Simulation summary

With DFT (LDA), we obtain for ScAuO2 [R-3m] (remark: without LO-TO splitting) a highest Γ-point phonon frequency of 686 cm^-1.